Compound  Symmetry  Theory  Energy separation ΔE to the next valence band [eV]
Cs3AuSi4  Pmmn, orthorhombic  r2SCAN  0.00
IrTlPbH6  P3m1, trigonal  r2SCAN  0.38
LiY4BiS8  R3m, rhombohedral  r²SCAN+rVV10  0.61
C5H7CdCl2N3O3  P-1, triclinic  r²SCAN+rVV10  0.32